Simulation summary

| Formula | Space group | Case | Method | Result | lab value |
|---|---|---|---|---|---|
| La2SSb2Te | P4/nmm | - | PBE | unit-cell parameter a 4.291 angstrom; lattice parameter c 18.97 angstrom | - |
| Pt5SSe5Te4 | Cm | Sb_Pt (next to 2 Se and 4 Te), 20% Sb | PBE+D3(BJ) | unit-cell parameter a 34.33 angstrom; unit-cell edge length b 3.887 angstrom; lattice parameter c 5.080 angstrom; average nearest-neighbor distance at the 6-coordinate dopant site 2.950 angstrom; change in cell volume per atom 5.963 % | - |
| elemental ruthenium | - | - | PBE | unit-cell parameter a 2.719 angstrom; lattice parameter c 4.294 angstrom | a = 2.706, c = 4.282 Å (hcp, 293 K) |
| AgCl6CsRbSb | F-43m | Ge_Sb, 1 in 4 | r2SCAN | unit-cell parameter a 10.56 angstrom; change in cell volume per atom -2.574 % | - |
| MoSi7C8 | R3m | - | r2SCAN | unit-cell parameter a 3.087 angstrom; lattice parameter c 61.93 angstrom | - |
| niobium monoarsenide | I4_1md | - | PBEsol | unit-cell parameter a 3.440 angstrom; lattice parameter c 11.59 angstrom | a = 3.452, c = 11.68 Å (NbAs type) |
| B2ClLaO4 | P-1 | Ge_B (site 1 of 2), 1 in 8 | PBEsol | unit-cell parameter a 4.263 angstrom; unit-cell edge length b 6.693 angstrom; lattice parameter c 8.209 angstrom; average nearest-neighbor distance at the 3-coordinate dopant site 1.815 angstrom; change in cell volume per atom 3.265 % | - |
| GeSe4Sn | I-4 | - | PBEsol | unit-cell parameter a 5.811 angstrom; lattice parameter c 10.12 angstrom | - |